Calculated properties

| Crystal | Space group | Case | Theory | Remark | Result |
|---|---|---|---|---|---|
| clean C54-TiSi₂(001) | - | C atom (bonded to 3 H and Si; one of 2 alike) of intact adsorbed SiMe2(NMe2)2, coverage 0.64 per nm² | r2SCAN on r2SCAN+rVV10 geometries | the thin slab distorts; the surface is metastable, as it has a lower form; the hole is probably overscreened in this small cell | Bader charge of C (with the core hole, counting its charge) -1.44 e; adsorbate's gain of Bader electrons with the core hole (which overstates the charge transfer) 0.37 |
| intermediate in the aqueous cleavage of the Si-C bond of Si(OH)3-CH3 (a cluster model of a low-k organosilicate) by F⁻ | - | 3 further explicit waters, etchant at 1 mol/L, associative path; at this point: adduct | B3LYP-D4/C-PCM | - | Si-C distance (bond to the leaving group) 1.880 Å; Si-F distance (new bond) 1.800 Å; angle between the new bond and the bond to the leaving group 91 degrees |
| YIrSn | Pnma | r2SCAN structure, axes b < a < c | LAK + Boltzmann transport with a constant relaxation time | the same calculation in r2SCAN missed its lab check on Hall coefficients for a constant mean free path; a component's sign depends on the scattering that is assumed; so anisotropic that a polycrystal's value can lie far from the mean | ordinary weak-field Hall coefficient at 295 K (negative if electron-like) (field along a) 7.92 ×10⁻¹⁰ m³/C; ordinary weak-field Hall coefficient at 295 K (negative if electron-like) (field along b) 2.91 ×10⁻¹⁰ m³/C; ordinary weak-field Hall coefficient at 295 K (negative if electron-like) (field along c) 2.69 ×10⁻¹⁰ m³/C; ordinary weak-field Hall coefficient at 295 K (negative if electron-like) (averaged over directions) 4.51 ×10⁻¹⁰ m³/C |
| InGaZnO₄ in the amorphous phase | - | O atom (bonded to 1 In, 1 Ga and 2 Zn at 1.85 to 2.17 Å), defect-free, quenched sample 2 | HSE06 on r2SCAN geometries | such values missed their lab check; a learned potential made the glass | quadrupole coupling C_Q of ¹⁷O -2.02 MHz |
| the gas-phase dissociative ionization e⁻ + RuOI → RuI + O⁺ + 2 e⁻ | - | - | CCSD(T)//ωB97X-D3(BJ) | not checked against measurements; a large triples correction; a ground state's spin is unsure | thermochemical threshold energy at 0 K 18.29 eV |
| the reaction COOH* → CO* + OH* on Mo/N-terminated β-Mo2N(001) | - | - | harmonic transition-state theory on r2SCAN+rVV10//rev-vdW-DF2 | the same calculation in rev-vdW-DF2 missed its lab check on barriers | log10 of the forward rate constant in s⁻¹ (200 °C) 11.5; log10 of the forward rate constant in s⁻¹ (300 °C) 11.8; log10 of the forward rate constant in s⁻¹ (400 °C) 12.0; log10 of the backward rate constant in s⁻¹ (300 °C, per site at unit coverages) 5.4 |
| Al | Fm-3m | Te on Al's site at the intrinsic stacking fault on (111) | r2SCAN (VASP) | - | relaxation volume (far from the fault) 14.2 Å³ |
| Cu3Au-type Pt₃Sn | - | r2SCAN structure | r2SCAN + spin-orbit coupling | the lattice has imaginary phonons at 295 K in one or more functionals | product ρλ of resistivity and mean free path (constant mean free path) 37.0 ×10⁻¹⁶ Ω m² |
| Rh2Si | Pnma | (102) surface, outer planes as cut: Rh/Rh/Rh/Si at depths of 0.0/0.4/0.9/1.1 Å, axes: 5.5 × 3.9 × 7.4 Å | r2SCAN+rVV10//rev-vdW-DF2 | not checked against measurements | work function 4.73 eV |
| C on Se's site in free-standing monolayer 2H-MoSe2 | - | - | HSE06 | the defect holds the carrier little better than the perfect sheet does; such values missed their lab check | transition level above valence band (-1/-2) 2.39 eV; transition level below conduction band (-1/-2) -0.41 eV; transition level relative to the vacuum level (-1/-2) -3.33 eV |
| amorphous HfO₂ surface with 6.7 F atoms per nm² | - | inhibitor layer of butanethiol (bound by BuSH + F* → C4H9S* + HF), 1.19 nm² cell | r2SCAN+rVV10 | this method missed its lab check on layers' densities and losses; one patch of a glass that a learned potential made; sensitive to the site; the full layer is unfavourable at 200 °C and 100 Pa; the slab has a lower form; this layer may not form | saturation coverage (until sites run out or further molecules gain over 0.8 eV less than the first) 4.2 molecules per nm² |
| 4H-SiC | - | S-on-C substitution, 4H polytype, hexagonal (h) C site, neutral, 1e20 defects/cm³, averaged over directions | r2SCAN + T-matrix and Boltzmann transport | this method missed its lab check | lattice thermal conductivity at 300 K (free paths limited by boundaries to 20 nm) 24.3 W/(m K); lattice thermal conductivity at 300 K (free paths limited by boundaries to 100 nm) 53.2 W/(m K); lattice thermal conductivity at 300 K (free paths limited by boundaries to 1000 nm) 113 W/(m K) |
| Mo(110) with one threefold-site O atom per two top-layer Mo atoms (2×1 periodicity) | - | Cl atom (bonded to 3 Mo of the surface) of the adsorbed product of the step HfCl4 → HfCl3* + Cl*, coverage 0.89 per nm² | r2SCAN ΔSCF on r2SCAN+rVV10 geometries | its lab check passed, but had no case like this; the product may have lower forms | core-level Cl 2p3/2 binding energy (from the Fermi level, calibrated to one measured line) 198.94 eV |
| orthorhombic NbIr | #51 | r2SCAN structure, axes b < c < a | HSE06 | - | mean Fermi velocity 6.09 ×10⁵ m/s |
| cubic diamond (C) | - | vacancy neighboring a substitutional N dopant, charge -2, spin 1/2, about Cs symmetry, nucleus: C with 4 C at 1.51 to 1.56 Å, 1.51 Å from the atom with the most spin, mean of 2 alike | DD-PBE0 on HSE06 geometries | - | isotropic ¹³C hyperfine coupling a -8.34 MHz; axial ¹³C hyperfine coupling b (A∥ = a + 2b) 1.72 MHz; net spin on the atom (in its Voronoi cell) 0.007 electrons |
| asymmetric 61.9° (1 5̄ 5)/(7̄ 1̄ 1) Σ17 CSL boundary in CoSi₂ (CaF2 structure) decorated with C interstitials | - | site ranked 2 of 107 from the most stable by a learned potential, 0.99 solute atoms per nm² | r2SCAN + Landauer transport | this method missed its lab check on pure metals' clean boundaries; may depend on the cell's size; may not be converged | specific resistance added to the clean boundary's -0.26 fΩ m²; specific resistance 2.70 fΩ m²; mean electron reflection probability (incident from the (1 -5 5) grain) 68.4 %; mean electron reflection probability (incident from the (-7 -1 1) grain) 68.1 %; Landauer conductance per area 0.2526 ×10¹⁵ S/m² |
| fcc Rh Σ5 (210)[001] symmetric tilt grain boundary with Ta segregant | - | substituting for Rh, 1.24 solute atoms per nm² | LAK + Landauer transport | the same calculation in r2SCAN missed its lab check on pure metals' clean boundaries; may not be converged | specific resistance added to the clean boundary's 0.060 fΩ m²; specific resistance 0.362 fΩ m²; mean electron reflection probability 46.2 %; Landauer conductance per area 1.278 ×10¹⁵ S/m² |
| α-cristobalite SiO2(101) with 4.9 single silanols per nm² | - | reaction O-SiH(NMe2)2* + H2O + H2O → O-SiH(NMe2)(OH)* + HNMe2 + H2O (co-reactant's ligand exchange; following O-H* + SiH(NMe2)3 → O-SiH(NMe2)2* + HNMe2; the grafted Si is bonded to one O of the surface), 1.63 nm² cell | ωB97M-V//r2SCAN+rVV10 | r2SCAN+rVV10 missed its lab check on barriers | activation barrier (from the adsorbed state) 1.02 eV; transition-state energy (relative to the separated reactants) -0.23 eV; reverse barrier (from the adsorbed products) 0.85 eV; overall barrier (largest rise from any state to a later one, desorption included) 1.13 eV |
| gaseous Mo(NtBu)(OH)2 | - | name: (tert-butylimido)dihydroxomolybdenum | ωB97M-V//ωB97X-D3(BJ) | not checked against measurements; a ground state's spin is unsure | vertical ionization energy 6.93 eV; adiabatic ionization energy 6.80 eV; vertical electron affinity 0.23 eV; adiabatic electron affinity 0.92 eV |
| gaseous TiCpH2⁻ | - | triplet, anion of: (cyclopentadienyl)dihydridotitanium | B2GP-PLYP-D3(BJ)//ωB97X-D3(BJ) | the singlet is spin-contaminated, so the true gap is probably about twice this | electronic energy of the singlet relative to the triplet 0.29 eV |
| gas-phase dissociation EtCpH → C7H9 (SMILES C[CH]C1=CC=CC1) + H | - | parent molecule: 1-ethylcyclopentadiene | r2SCAN-D4//ωB97X-D3(BJ) | not checked against measurements | bond dissociation energy at 0 K 3.02 eV |
| the reaction CH3CH2CH2* → CH3CHCH2* + H* on Al-terminated γ-TiAl(110) | - | - | rev-vdW-DF2 | - | C-H distance in the transition state (breaking bond) 1.53 Å; magnitude of the transition state's imaginary frequency (rigid slab) 1013 cm-1; net Bader charge on the adsorbate in the transition state -0.89 e; zero-point correction to the forward barrier -0.17 eV |
| CO adsorbate layer on the Si termination of HfSi(210) (axis convention b < c < a) | - | 1.07 nm² cell | harmonic free energies on rev-vdW-DF2 | not checked against measurements; rough, and ignores reactions | equilibrium coverage (200 °C, under 10 Pa of CO) 5.6 per nm²; equilibrium coverage (300 °C, under 10 Pa of CO) 5.6 per nm²; equilibrium coverage (400 °C, under 10 Pa of CO) 0.0 per nm² |
| pristine cobalt (0001) substrate | - | surface Co atom (bonded to H and 9 Co; level with the adsorbate-free surface's top heavy atom; one of 2 alike) beside reacted Si2H6 (split into H4Si2 (on Co) and 2 × H (on Co)), coverage 1.19 per nm² | r2SCAN ΔSCF on r2SCAN+rVV10 geometries | its lab check passed, but had no case like this; other products may be lower; about the mean of a spin-split line | core-level Co 2p3/2 binding-energy shift (relative to the substrate's own line) -0.03 eV; initial-state part of the Co 2p3/2 shift (relative to the substrate's own line) -0.04 eV; final-state (screening) part of the Co 2p3/2 shift (relative to the substrate's own line) 0.01 eV |
| the reaction Me-amd* + N2H4* → HMe-amd* + NH2NH* on Ni(111) | - | HMe-amd: N,N'-dimethylacetamidine, Me-amd: N,N'-dimethylacetamidinate | rev-vdW-DF2 | - | N-H distance in the transition state (breaking bond) 1.35 Å; N-H distance in the transition state (forming bond) 1.26 Å; magnitude of the transition state's imaginary frequency (rigid slab) 1146 cm-1; net Bader charge on the adsorbate in the transition state -0.65 e; zero-point correction to the forward barrier -0.16 eV |
| reaction ZrCp2* + H* → Zr(Cp)* + CpH* on Si-terminated ZrSi2(021) (axes c < a < b) | - | - | optB88-vdW//rev-vdW-DF2 | the same calculation in rev-vdW-DF2 missed its lab check; the path may rise further; only an estimate, as no saddle converged | activation barrier from the separately adsorbed reactants 1.84 eV |
| amorphous SiOCN network in which 11% of the atoms are hydrogen (simulation cell Si₄₀O₄₀N₁₈C₁₀H₁₄) | - | reaction Si-O + H2O → Si-OH + H-O of one molecule with one Si-O bond, at one 1.62 Å bond picked as typical, with the attacked Si bonded to 3 O and 1 N, and the leaving O to 2 Si at an angle of 120° to the bond | PBE0-D3(BJ) on r2SCAN+rVV10 geometries | the glass is a bond-switching model | calculated gap of the cell at Γ (before the molecule comes) 6.67 eV; calculated gap of the cell at Γ (with the molecule beside it, before it reacts) 6.71 eV |
| the reaction cyclo[CCCH2CH2CCHCH2CH]* → cyclo[CCCH2CH2CCCH2CH]* + H* on Ir(111) | - | - | RPBE//rev-vdW-DF2 | not checked against measurements | reaction energy (each species adsorbed separately) -0.04 eV |
| restructured a-Al₂O₃ with OH groups after adsorption of 3.6 HF molecules per nm² | - | 1.11 nm² cell | r2SCAN+rVV10 | a rebuilt layer, which a real surface needn't reach; one patch of a glass that a learned potential made | mean Bader charge (added H bonded to 1 O) 0.64 e; mean H-O bond length (added H bonded to 1 O) 0.979 Å |
| Cu₂O(100) with a bridging OH density of 5.6 nm⁻², as a model of the native oxide on Cu | - | reaction O-H* + Ta(NMe2)5 → O-Ta(NMe2)4* + HNMe2 (Ta(NMe2)5 = pentakis(dimethylamido)tantalum), 1.43 nm² cell, gas at 10 Pa | transition-state theory on optB88-vdW//r2SCAN+rVV10 | r2SCAN+rVV10 missed its lab check on sticking probabilities | Arrhenius activation energy of the reaction from the adsorbed state (250 °C) 0.28 eV; log10 of the rate constant of the reaction from the adsorbed state in s⁻¹ (250 °C) 8.4; log10 of the reverse rate constant in s⁻¹ (250 °C) 3.8; log10 of the reaction probability per collision (250 °C) -0.1 |
| perovskite cell of 8 BaTiO₃ units with co-substitution of 1 Ti by Al and 1 O by F | - | lowest arrangement found, stress-free, space group Cm, pseudocubic axes a ≤ b ≤ c | LDA | the same calculation in PBEsol on the r2SCAN+rVV10 structure missed its lab check | optical permittivity along a 6.09; optical permittivity along b 6.09; optical permittivity along c 5.64 |
| amorphous In-Ga oxide (In:Ga = 1:1) | - | O atom (bonded to 1 In and 2 Ga; to 2 In and 2 Ga without the defect; 3.88 Å from the defect) at interstitial H (charge -1; as a hydroxyl; nearest metals In at 2.4 Å, In at 2.5 Å, Ga at 2.8 Å, In at 2.9 Å and In at 3.0 Å) | r²SCAN | such values missed their lab check; a learned potential made the glass; it may ionize in a larger cell; metals trap two of the electrons, and in HSE06 such forms are almost never as stable as charge +1; includes a lasting rearrangement of the glass | quadrupole coupling C_Q of ¹⁷O 4.30 MHz; field-gradient asymmetry η 0.32 |